First-principles data

rev-vdW-DF2 gives CH3 adsorbed on an aluminum-terminated RuAl(100) slab precovered with 22.3 ruthenium atoms per nm² (surface cell area 1.07 nm²) (remark: this method missed its lab check on clean surfaces; the surface itself rearranges; the layer rearranges into a lower form than its reference; the layer is metastable) an adsorption energy (negative values indicate binding) of -2.86 eV and a weakening of adsorption relative to the clean surface (positive if weaker) of -0.51 eV. r²SCAN+rVV10 predicts that PH3 adsorption on Si(100)-2×1 with a single Br on each atom of every dimer (coverage 0.85 × 10¹⁴ cm⁻², molecular state) (remark: not checked against measurements) has an E_ads (negative for stable adsorption) of -0.17 eV. rev-vdW-DF2 predicts that RuCl4 on CO-precovered Ru(0001) (7.9 CO/nm²) (surface cell area 1.02 nm²) (remark: this method missed its lab check on clean surfaces) has an adsorption energy (negative values indicate binding) of -4.24 eV. RPBE-D3//r²SCAN+rVV10 gives BCl3 on GaN(0001) with one in four top Ga atoms left bare and the other three H-capped (coverage 0.95 × 10¹⁴ cm⁻², molecular state) (remark: not checked against measurements; the slab has an unscreened polarization field; a bond of the surface opens) an E_ads (negative for stable adsorption) of -1.53 eV. RPBE-D3//r²SCAN+rVV10 predicts that NO adsorbed on bare rutile SnO2(110) (coverage 0.78 per nm², intact) (remark: not checked against measurements; a self-trapped state could be lower; the gap nearly closes, so it's sensitive to the cell and method; depends on the slab's thickness) has an E_ads (negative for stable adsorption) of -0.73 eV. RPBE//rev-vdW-DF2 gives N2H4 on NH-precovered Ir(211) (9.1 NH/nm²) (surface cell area 1.09 nm²) (remark: the same calculation in rev-vdW-DF2 missed its lab check on clean surfaces) an adsorption energy (negative values indicate binding) of -0.19 eV and a weakening of adsorption relative to the clean surface (positive if weaker) of 1.04 eV. HSE06-D3//r²SCAN+rVV10 gives RuCp2 adsorbed on α-quartz SiO2(10-10) with 7.6 vicinal silanols per nm² (coverage 0.76 × 10¹⁴ cm⁻², molecular state) (remark: the same calculation in r2SCAN+rVV10 missed its lab check) an E_ads (negative for stable adsorption) of -0.63 eV. RPBE//rev-vdW-DF2 gives cyclo[CH(CH2CH3)CH2CH2CH2CH2] adsorbed on Al-terminated NiAl(100) (remark: the same calculation in rev-vdW-DF2 missed its lab check) an adsorption energy (negative values indicate binding) of 0.24 eV and a formation energy referenced to gas-phase CH4 and H2 of 5.91 eV. ωB97M-V//r²SCAN+rVV10 predicts that B2H6 on amorphous HfO2 with fluorine at 6.7 per nm² (coverage 0.84 × 10¹⁴ cm⁻², molecular state) (remark: not checked against measurements; one small patch, and a learned potential made the glass; the surface is metastable, as it has a lower form) has an E_ads (negative for stable adsorption) of -0.60 eV. RPBE//rev-vdW-DF2 gives Co(acac)2 adsorbed on Co/Si-terminated CoSi(100) precovered with 20.5 Co per nm² (1.56 nm² cell, acac: acetylacetonate) (remark: the same calculation in rev-vdW-DF2 missed its lab check on clean surfaces; may include the slab's own magnetism) an adsorption energy (negative values indicate binding) of -0.17 eV and a weakening of adsorption relative to the clean surface (positive if weaker) of 0.06 eV. r²SCAN+rVV10 predicts that O3 on β-Si3N4(0001) with 6.0 Si-H and 6.0 NH per nm² (coverage 0.67 × 10¹⁴ cm⁻², molecular state) (remark: not checked against measurements; the gap nearly closes, so it's sensitive to the cell and method; at best metastable, as a reacted form is lower in r2SCAN+rVV10) has an E_ads (negative for stable adsorption) of -0.51 eV. HSE06-D3//r²SCAN+rVV10 predicts that Ti(NMe2)4 adsorbed on Ge(100)-(2×1), with one OH and one H on each dimer, and every OH on the same side of the row (coverage 0.78 per nm², intact) (remark: not checked against measurements; at best metastable, as a reacted form is lower in r2SCAN+rVV10) has an E_ads (negative for stable adsorption) of -0.94 eV.